Simulation summary

InGaZnO4 (indium gallium zinc oxide) in No. 10, Rh_Ga center, Ga and Zn ordered in rows, charge 0, spin 1, about Cs symmetry, nucleus: Rh with 5 O at 2.01 to 2.05 Å, part of the defect and with the most spin by HSE06 (remark: transition-metal guests' couplings missed their lab check; the orbital term is left out, and may be large) -> ¹⁰³Rh principal hyperfine coupling of smallest magnitude 29.6 MHz, rhodium-103 principal hyperfine constant of middle magnitude 33.6 MHz, largest-magnitude principal value of the ¹⁰³Rh hyperfine tensor 104 MHz, core-polarisation contribution to the isotropic ¹⁰³Rh hyperfine constant 14.4 MHz